First-principles data

- Sc6CN2 (space group C2/m), (100) surface, 20.6 Å film: PBEsol surface energy σ 1.31 J/m2
- RbSb2 (space group No. 12), (1 1 0) surface plane, thickness t = 4.0 Å: HISS (remark: doubtful: the k-mesh, or the interpolation on it, may be too coarse) calculated VBM–CBM gap 0.18 eV